Within RPBE at r2SCAN's lattice, a N_{i}-N_{i} pair in 4H-SiC (P63mc) (4H structure, net charge -2, Cs-symmetric geometry) (remark: further local modes may be missing) is found to have a minimum N-C bond distance at the defect site of 1.438 Å and a 2nd-shortest N-C bond distance at the defect site of 1.439 Å.
Within r2SCAN+rVV10, an N atom (in C10H24MoN3; bonded to C and Mo, and to Hf of the surface) of the adsorbed product of the step O-H* + Mo(NtBu)2(NMe2)2 → O-Mo(NtBu)2(NMe2)* + HNMe2 on hydroxylated monoclinic HfO2(-111) surface (2.3 terminal OH/nm², 2.3 bridging OH/nm²) (at a coverage of 0.76/nm²) (remark: the product may have lower forms) is found to have a N–C bond length of 1.49 Å, a N–Mo bond length of 1.88 Å, a bond length between adsorbate N and surface Hf of 2.30 Å and a perpendicular height above the outermost heavy atom of the adsorbate-free substrate of 0.7 Å.
An N atom (bonded to 2 C and Al, and to Ru of the surface; one of 3 alike) of intact adsorbed Al(NMe2)3 on bare Ru(0001) slab (at a coverage of 0.99/nm²) was studied in r2SCAN+rVV10, where its N–C bond length equals 1.47 Å, its N–Al bond length equals 1.90 Å, its bond length between adsorbate N and surface Ru equals 2.28 Å and its perpendicular height above the outermost heavy atom of the adsorbate-free substrate equals 2.4 Å.
An N atom (bonded to 2 C and Si, and to Mo of the surface) of intact adsorbed SiMe3(NMe2) on bare Mo(110) slab (at a coverage of 0.89/nm²) was studied in r2SCAN+rVV10 (remark: at best metastable, as a reacted form is lower), where its N–C bond length equals 1.48 Å, its N–Si bond length equals 1.82 Å, its bond length between adsorbate N and surface Mo equals 2.43 Å and its perpendicular height above the outermost heavy atom of the adsorbate-free substrate equals 2.5 Å.
An N atom (in C16H41N4Nb; bonded to C and Nb) of reacted Nb(NtBu)(NEt2)3 (turned into C16H41N4Nb (with H2 from the slab, on O)) on OH-terminated α-cristobalite SiO2(101) bearing 4.9 single Si–OH groups per square nanometer (at a coverage of 0.61/nm²) was studied in r2SCAN+rVV10 (remark: other products may be lower), where its N–C bond length equals 1.45 Å, its N–Nb bond length equals 1.75 Å and its perpendicular height above the outermost heavy atom of the adsorbate-free substrate equals 2.4 Å.